DFT results

- TiNiCu2 (space group P4/nmm): DFT (LDA) average volume per atom 12 Å³/atom
- orthorhombic Ag$_3$Ni (space group #47): hybrid DFT (HSE06) mean density of states in a window of roughly ±0.2 eV centred on E$_F$ 0.278 states/eV per atom, Fermi-surface average of v$_F$ 8.193 10⁵ m/s, Hill-averaged shear modulus G$_H$ 25.90 GPa, aggregate Young's modulus Y (VRH) 71.86 GPa, VRH Poisson's ratio 0.387, aggregate compressional wave velocity V$_P$ 3.746 km s⁻¹
- LaYSe3 (space group Fdd2): rVV10 average electron effective mass 0.52 m₀
- monoclinic CuMg$_2$N$_2$ (space group #12): DFT-PBEsol calculated VBM–CBM gap 0.2 eV
- delafossite copper indium oxide, +1.5% uniaxial strain parallel to [11$\bar{2}$0]: HISS calculated minimum direct band gap 3.659 eV, energy difference ΔE with respect to the unstrained lattice 1.525 meV atom⁻¹, longitudinal stress in uniaxial tension (+) or compression (−) 2.391 GPa
- monoclinic ScYO$_4$ (space group #8): PET-OMAD-S (machine-learned potential) lowest zone-centre optic mode frequency (negative when imaginary) 163.7 cm-1
- hexagonal AuAgBa$_2$Sb$_2$ (space group #187): TASK mean density of states in a window of roughly ±0.2 eV centred on E$_F$ 0.018 states/eV per atom
- hexagonal Zn$_3$V (space group #194): r²SCAN+D3(BJ)-ATM mean density of states in a window of roughly ±0.2 eV centred on E$_F$ 0.334 states/eV per atom, spin polarisation near the Fermi level -5.43 %, maximum local spin moment 1.247 Bohr magnetons, relative energy vs. the Pm$\bar{3}$m polymorph 60.11 meV atom⁻¹
- trigonal Au$_2$LaSrP$_2$ (space group #164), constrained to the SrLaPt$_2$P$_2$ lattice: hybrid DFT (HSE06) mean density of states in a window of roughly ±0.2 eV centred on E$_F$ 0.284 states/eV per atom
- tetragonal ordered Mg$_{0.2}$Zn$_{0.8}$S (space group #82): DFT-PBEsol lowest zone-centre optic mode frequency (negative when imaginary) 93.24 cm-1, mean clamped-ion dielectric constant 5.639, mean long-wavelength refractive index 2.375, linear birefringence (e-ray index minus o-ray index) -0.002
- rhombohedral AlIn$_3$Sb$_2$As$_2$ (space group #160), +1.2% isotropic strain within the (0001) plane: MACE-MPA-0 (machine-learned potential) lowest zone-centre optic mode frequency (negative when imaginary) 31.01 cm-1
- B1 indium nitride: r²SCAN+SOC calculated minimum direct band gap 1.248 eV; vs measured: InN (wurtzite, P63mc): band gap 0.7 eV (298 K, approximate)
- orthorhombic PbY (space group #63): DFT-PBEsol average volume per atom 28 Å³/atom
- tetragonal Al$_2$NbNi (space group #123): DFT (r2SCAN) average volume per atom 14 Å³/atom
- cubic SnPo (space group #216): DFT (r2SCAN) average volume per atom 48 Å³/atom
- Cd5SSeTe3 (space group R3m), +1.6% uniaxial strain along [0001]: Stillinger-Weber (force field) average volume per atom 31 Å³/atom
- monoclinic K$_3$Cs$_3$Br$_2$ClI$_3$ (space group #8): HISS calculated VBM–CBM gap 5.2 eV
- hexagonal TaLiSe$_2$ (space group #187): SCAN (remark: doubtful: it includes the strain energy of another functional's geometry) formation energy per atom -1.0 eV atom⁻¹
- Ga2AlBP4 (space group P3m1), +1.5% biaxial strain in the (10-10) plane: DFT-PBEsol (remark: without LO-TO splitting) ω$_{max}$(Γ) 670 cm-1
- RbLi2InBr4Cl2 (space group P-1): DFT-PBEsol S-wave velocity of the polycrystalline material 1.452 km s⁻¹, Debye temperature (elastic) 154.7 K
- AgLaRu2Ge2 (space group P4mm, no. 99): rMS-RPBEl average volume per atom 19 Å³/atom
- SrCuZn2Ga (space group Imm2): DFT-PBEsol average volume per atom 19 Å³/atom
- CdI2-type hafnium ditelluride: rVV10 lowest zone-centre optic mode frequency (negative when imaginary) 83.25 cm-1
- monoclinic InSiTe$_3$ (space group #12): r²SCAN+SOC average electron effective mass 0.52 m₀